First-principles data

r²SCAN+rVV10 gives substitutional N on the Se site (N_Se) in rock-salt PbSe a Bader charge of the N atom (defect charge -1) of -1.38 e.